r2SCAN gives rock-salt ZnO in Fm-3m (+0.75% uniaxial strain along [001]) a volumetric mass density of 6.888 g/cc, a ⟨dNN⟩ of 2.133 Å, a minimum first-shell coordination distance d_min of O of 2.133 Å, a distance from oxygen to the furthest atom in its first coordination sphere of 2.155 Å and a mean ε_trans of -0.277 %. In experiments on unstrained ZnO (rock salt, Fm-3m), the density is 6.91 g/cm³. AM05 predicts that MoNbW8 in No. 2 (-4.5% biaxial strain in the (001) plane) has an electronic density of states near the Fermi level (within about 0.2 eV) of 0.450 states/eV per atom. r2SCAN gives YSc4InN6 in P-3m1 an enthalpy of formation of -1.77 eV/atom. r2SCAN predicts that Rh3Nb2W in No. 123 has a volumetric mass density of 12.29 g/cc, a ⟨dNN⟩ of 2.750 Å, an a-axis length of 2.800 Å, a lattice parameter c of 11.70 Å and a mean W-site bond distance (CN = 12) of 2.746 Å. r2SCAN gives SnGeSi6 in No. 25 a calculated E_gap of 0.42 eV. SevenNet-0 (machine-learned potential) predicts that C49 titanium disilicide (-2% biaxial strain in the (100) plane) has an E_strained − E_unstrained of 5.868 meV atom⁻¹ and a mean in-plane stress σ∥ (positive = tensile) of -3.280 GPa. PBEsol predicts that scandium arsenate in No. 88 has a B0 of 174 GPa. MACE-MPA-0 (machine-learned potential) predicts that ZnCdSi2P3As in P1 has a cell volume per atom of 21.4 A^3/atom. r2SCAN gives RuNa2O2Cl4 in No. 139 a cell volume per atom of 20.0 A^3/atom. DSH predicts that gallium oxide in No. 60 (-0.5% biaxial strain in the (010) plane) has a calculated minimum direct band gap of 5.702 eV. Experimentally, unstrained Ga2O3 (β, C2/m) has a smallest direct gap of 4.9 eV (ARPES). OFR2 predicts that Si2GeSn in P3m1 (at 1 GPa) has a cell volume per atom of 23.5 A^3/atom. r2SCAN predicts that arsenopyrite-type iridium pernitride (remark: without LO-TO splitting) has a highest Γ-point phonon frequency of 882 cm⁻¹.